{"compound": "Zn2CdHgTe4", "space_group": "Cm", "method": "PBE", "remark": "doubtful: it includes the strain energy of another functional's geometry", "ΔH_f [eV per atom]": -0.36}
{"compound": "C1 Nd1 Rh3", "space_group": "Pm3̄m", "system": "(001) in-plane biaxial strain of +0.75%", "method": "revPBE", "V/N [Å3/atom]": 15.4}
{"compound": "Ag2 Co1 Cu5", "space_group": "P3m1", "system": "-2.25% [11̄00] uniaxial strain, lateral dimensions fixed", "method": "WC", "magnetic moment [μ_B/atom]": 0.20}
{"compound": "Cd1 P1", "space_group": "Pbca", "method": "PBE", "crystal density [g/cm3]": 5.402, "⟨d_NN⟩ [angstrom]": 2.401, "a-axis lattice constant [angstrom]": 5.857, "b-axis length [angstrom]": 7.638, "lattice constant c [angstrom]": 7.883, "average distance from the P site to its 5 nearest neighbors [angstrom]": 2.607}
{"compound": "ordered In₀.₅Ga₀.₅S", "space_group": "P6₃mc", "method": "PBE0@PBE", "calculated E_gap [eV]": 2.56}
{"compound": "Au1 In2 Ni1", "space_group": "P2/m", "system": "under biaxial strain of +1.5% in the (100) plane, other dimensions fixed", "method": "PET-OMat-S (machine-learned potential)", "strain energy [meV atom⁻¹]": 4.960, "avg. in-plane stress (+ = tension) [GPa]": 2.502}
{"compound": "Nb1 S7 Se1 W3", "space_group": "P3m1", "system": "uniaxial [11̄00] strain of -1%", "method": "PBE+D3(BJ)", "V/N [Å3/atom]": 17.8}
{"compound": "VRu2NiSi4", "space_group": "Pm", "system": "on the lattice of HfRu2NiSi4", "method": "PBEsol", "spin polarization around the Fermi energy [%]": 29.11, "largest local magnetic moment (spin contribution) [Bohr magnetons]": 0.848}
{"compound": "Pb2FeBiO6", "space_group": "Fm-3m", "system": "at 7.5 GPa", "method": "PBE", "remark": "not the ground state; doubtful: the k-mesh, or the interpolation on it, may be too coarse", "magnetic moment [μ_B/atom]": 0.29}
{"compound": "Ge2 Hf1 O8 Si1", "space_group": "Pm", "system": "at the lattice parameters of HfSn₂SiO₈", "method": "PBE", "directionally averaged hole effective mass (harmonic mean) [m0]": 1.750}
{"compound": "Cs2 Mn1 S2", "space_group": "Ibam", "system": "uniaxial [001] strain of -0.75%", "method": "WC", "largest local magnetic moment (spin contribution) [Bohr magnetons]": 4.275}
{"compound": "trigonal tellurium", "system": "[11̄00]–[0001] shear strain: +4.5%", "method": "optB88-vdW", "minimum optical phonon frequency ω_min at the Γ point (imaginary modes negative) [cm⁻¹]": 76.40}
{"compound": "MoWAl", "space_group": "I4mm", "system": "on the lattice of MoCrAl", "method": "PBEsol", "⟨d_NN⟩ [angstrom]": 2.584, "average distance from the W site to its 14 nearest neighbors [angstrom]": 2.788}
{"compound": "Co7 Cu1 Ta4", "space_group": "C2/m", "system": "(100) in-plane biaxial strain of -0.5%", "method": "LDA", "DOS within ~0.4 eV of E_F [states/eV per atom]": 1.347}
{"compound": "Gd2 N3 Ti1", "space_group": "Immm", "method": "PBEsol", "ΔH_f [eV per atom]": -1.68}
{"compound": "AgAlZr2O6", "space_group": "P4/mmm", "method": "PBE", "V/N [Å3/atom]": 13.3}